Calculated properties

At the GGA-PBEsol level, a V_Mn^0 center in AuMn (No. 221) (simulation box of 32 atoms) shows an average DOS within approximately ±0.4 eV of the Fermi level of 0.584 states/eV per atom, a near-EF spin polarization of -1.02 %, a total spin moment per cell of 3.992 Bohr magnetons and a maximum local spin moment of 3.905 Bohr magnetons.